[PBEsol] In2GaAlP4 (P3m1, no. 156), (11-20) facet, t_film = 4.0 Å: ionization potential = 5.7 eV
[PBE] Sr2AgAuBi2 (P-6m2, no. 187), (11-20) facet, t_film = 9.8 Å: ionization potential = 3.8 eV
[r2SCAN] SnGe (R-3m, no. 166), (11-20) facet, slab thickness 8.8 Å, H-passivated: ionization potential = 4.7 eV
[revPBE] stishovite (SiO2) (P42/mnm, no. 136), (001) facet, t_film = 4.0 Å: ionization potential = 6.9 eV [expt.: SiO2 (amorphous): ionisation energy = 9.4 eV]
[PBEsol] Ba2Sn (Pnma), (010) surface, 5.5 Å film: ionization potential = 2.1 eV
[HSE06@PBE] Sb2SeTe2 (Pm, no. 6), two-dimensional structure, 2-layer slab (remark: doubtful): ionization potential = 5.0 eV
[PBE] MgSn2O3 (P21/m), (010) surface, 4.0 Å film: ionization potential = 4.8 eV
[PBE] SnOS (P213, no. 198), (001) facet, t_film = 11.5 Å: ionization potential = 6.2 eV
[HSE06@PBE] anatase-type SnO2 (I41/amd), (110) surface, 7.1 Å film: ionization potential = 8.1 eV [expt.: SnO2 (P42/mnm): ionisation energy = 8.6 eV]
[r2SCAN] K2PdCl6 (Fm-3m), (111) surface, 23.0 Å film: ionization potential = 7.2 eV
[PBE] MgZnO2 (R-3m, no. 166), (10-10) facet, t_film = 5.2 Å: ionization potential = 4.1 eV
[PBE+D3(BJ)] MgSn5O6 (Pm, no. 6), two-dimensional structure, 1-layer slab (remark: doubtful): ionization potential = 5.0 eV
[PBEsol] YAgTe2 (P-421m), (100) surface, 10.4 Å film: ionization potential = 5.2 eV
[HSE06@PBE] GaAlSb2 (R3m, no. 160), (11-20) facet, t_film = 13.2 Å: ionization potential = 4.9 eV
[revTPSS] ZnSn2O5 (Cmcm, no. 63), (001) facet, t_film = 10.3 Å: ionization potential = 6.6 eV
[RPBE] HfTiO4 (P2/c), (001) surface, 10.3 Å film: ionization potential = 5.9 eV